CaSO$_4$ (F-43m) (at 2 GPa) was studied in SCAN (remark: doubtful: the differences between the cells may be largely numerical noise or rounding), where its hole mass (harmonic mean over directions) equals 3.836 m_e.
Within GFN1-xTB (tight binding), HfSi$_4$C$_5$ (I-4m2) (remark: doubtful) is found to have a hole mass (harmonic mean over directions) of 1.701 m_e.
Within PBEsol, sillimanite (Al$_2$SiO$_5$) (Pnma) (+3% equibiaxial strain in (100), other strain components zero) is found to have a hole mass (harmonic mean over directions) of 2.411 m_e, an energy relative to the unstrained cell of 22.88 meV/atom and a mean in-plane stress, positive in tension of 11.43 GPa.
Sc2InN3 (P-3m1) (-2% biaxial strain in the (10-10) plane) was studied in r²SCAN, where its hole mass (harmonic mean over directions) equals 0.421 m_e, its energy relative to the unstrained cell equals 13.79 meV/atom and its mean in-plane stress, positive in tension equals -9.721 GPa.
Mo$_2$S$_3$Se (P3m1) (uniaxially strained by -1% along [0001]) was studied in GLLB-SC, where its hole mass (harmonic mean over directions) equals 0.723 m_e.
Within PBEsol, La$_2$ScAlO$_6$ (C2/m) (with the lattice vectors of La$_2$LuAlO$_6$) is found to have a hole mass (harmonic mean over directions) of 1.408 m_e.
Within PBE, KF (Fm-3m) (at 10 GPa) (remark: doubtful) is found to have a hole mass (harmonic mean over directions) of 2.592 m_e.
Sr2ZrPbO6 (Fm-3m) was studied in PBE, where its hole mass (harmonic mean over directions) equals 1.268 m_e.
Within r²SCAN, SnGeSeTe (P4mm) is found to have a hole mass (harmonic mean over directions) of 0.104 m_e.
monoclinic Sr$_2$ZnWO$_6$ (uniaxially strained by +0.75% along [010]) was studied in optB88-vdW (remark: doubtful), where its hole mass (harmonic mean over directions) equals 0.909 m_e.
InAl$_3$O$_6$ (Cm) was studied in PBE, where its hole mass (harmonic mean over directions) equals 3.040 m_e.
CdBe$_3$SSe$_3$ (R3m) was studied in GLLB-SC, where its hole mass (harmonic mean over directions) equals 0.497 m_e.
TiO2 (P42/nmc) (on the lattice of HfO2) was studied in PBEsol (remark: doubtful), where its hole mass (harmonic mean over directions) equals 1.342 m_e. When unstrained TiO2 (anatase, I41/amd) is measured, the hole mass is 0.8 m_e (298 K).
SnSiO$_4$ (P2) was studied in PBEsol, where its hole mass (harmonic mean over directions) equals 5.299 m_e.
Within PBEsol, HfTi$_3$O$_8$ (Pmmm) is found to have a hole mass (harmonic mean over directions) of 2.315 m_e.
Within PBE, Mg$_3$Al$_2$O$_6$ (R3m) is found to have a hole mass (harmonic mean over directions) of 2.812 m_e.
ZrSiC$_2$ (R3m) (uniaxially strained by -0.8% along [0001]) was studied in PBE, where its hole mass (harmonic mean over directions) equals 0.773 m_e, its energy relative to the unstrained cell equals 0.825 meV/atom and its uniaxial stress, positive in tension equals -2.462 GPa.
Within LAK, Ba2ScTaO6 (Pmm2) (-2% biaxial strain in the (010) plane) (remark: doubtful) is found to have a hole mass (harmonic mean over directions) of 1.661 m_e.
zinc-blende AlP (F-43m) (with the lattice vectors of GaP) was studied in PW91, where its hole mass (harmonic mean over directions) equals 0.338 m_e.
Within PBE, Sn$_2$GeSiO$_8$ (Pmmm) (biaxial ε$_∥$ = +2%, (100) plane) is found to have a hole mass (harmonic mean over directions) of 1.704 m_e, an energy relative to the unstrained cell of 6.798 meV/atom and a mean in-plane stress, positive in tension of 5.120 GPa.
ZrTi$_3$O$_8$ (P-4m2) was studied in PBE (remark: doubtful), where its hole mass (harmonic mean over directions) equals 2.634 m_e.
Within PBE, sanmartinite (ZnWO$_4$) (uniaxially strained by +2% along [010]) (remark: doubtful) is found to have a hole mass (harmonic mean over directions) of 1.136 m_e.
Within PBEsol, Cd3Zn3S5Se (P3m1) is found to have a hole mass (harmonic mean over directions) of 0.372 m_e.
GaTaAs$_2$Br$_2$ (Pm) was studied in rev-vdW-DF2 (remark: doubtful), where its hole mass (harmonic mean over directions) equals 0.598 m_e.
PbSrPt$_2$O$_6$ (P-6m2) was studied in r²SCAN (remark: doubtful), where its hole mass (harmonic mean over directions) equals 2.095 m_e.
Within LDA, ScGe$_2$SbS$_5$ (P3m1) (biaxial ε$_∥$ = +2%, (0001) plane) is found to have a hole mass (harmonic mean over directions) of 0.487 m_e.
InGa3Al2N6 (P3m1) was studied in PBEsol, where its hole mass (harmonic mean over directions) equals 0.562 m_e.
ScAgTi$_2$O$_6$ (I-42m) was studied in PBEsol, where its hole mass (harmonic mean over directions) equals 1.744 m_e.
GaAlSb$_2$ (P3m1) (uniaxially strained by +0.75% along [11-20]) was studied in PBE+D3, where its hole mass (harmonic mean over directions) equals 0.094 m_e.
Mg$_4$Se$_3$Te (P3m1) was studied in PBE, where its hole mass (harmonic mean over directions) equals 0.519 m_e.
Within PBEsol, NaLiNb2O6 (R3) (+3.6% biaxial strain in the (0001) plane) (remark: doubtful) is found to have a hole mass (harmonic mean over directions) of 2.940 m_e.
Within PBE, SnSO$_5$ (Pnma) (remark: doubtful) is found to have a hole mass (harmonic mean over directions) of 1.295 m_e.